DFT results

| compound | symmetry | functional | remark | result |
|---|---|---|---|---|
| In2(CN2)3 | No. 12 | a calculation of effective masses (r2SCAN on HSE06's structure, without spin-orbit coupling) | - | hole effective mass in the lightest direction 1.08 mₑ; largest principal effective mass of holes 2.79 mₑ; splitting between the top two valence bands at the VBM 0.03 eV; minimum vertical separation between the two lowest conduction bands near the CBM (r2SCAN) 1.09 eV; minimum energy spacing between the highest and second-highest valence bands near the band edge 0.00 eV |
| Hf3MoTc2Ge3 | No. 38 | GGA-PBEsol | - | volume per atom 16.3 Å³/atom |
| SrInN | No. 129 | r2SCAN+rVV10 | - | flat-surface solar absorptance 54 %; plasmonic figure of merit −ε′/ε″ at 1064 nm 0.85; reflectance at 1064 nm 64 %; light transmittance τ_v of a layer of thickness 10 nm under daylight illumination 57 %; ΔR between polarizations at 1064 nm 45 points; intermediate principal plasma energy normalized to the largest 1 |
| ordered In0.5Al0.5BO3 | No. 148 | HSE06 | - | formation energy per atom -2.49 eV atom⁻¹ |
| BiSI | Pmmn | r²SCAN | - | ε_∞ (r2SCAN) 8.57 |
| NaSbO2 | P21 | HSE06 | - | volume per atom 16.1 Å³/atom |
| Ti3AuN | Pm-3m | GGA-PBEsol | the magnetic order is undecided | net magnetization 0.10 μB per atom |
| CaNbO2F3 | No. 9 | r²SCAN | - | net magnetization 0.00 μB per atom |
| ZrTeSe | No. 164 | r²SCAN | - | electron-phonon resistivity at room temperature along the direction of highest conductivity 116.00 μΩ·cm; electrical resistivity anisotropy ratio (max/min) 10.95; Ziman resistivity ρ_e-ph at T = 77 K (r²SCAN) 33.03 μΩ·cm; r2SCAN relative temperature coefficient of the electron-phonon resistivity, d(ln ρ)/dT, at room temperature 0.35 % per K; electron transport lifetime τ_tr at room temperature (Drude model, r2SCAN) 9.2 fs; Drude plasma frequency calculated with r2SCAN 1.79 eV |
| RbGeBrCl2 | No. 33 | DD-RSH-CAM with spin-orbit coupling | - | calculated DD-RSH-CAM minimum direct gap minus fundamental gap 0.11 eV |
| BaCuAg | No. 51 | GGA-PBE | - | formation energy per atom -0.17 eV atom⁻¹ |
| Ra2AsCl | No. 166 | r2SCAN+rVV10 | - | mass per unit volume 5.95 g/cm^3; formation energy ΔE_cp relative to the most competing phases -13 meV/atom; atomization energy per atom 3.83 eV atom⁻¹ |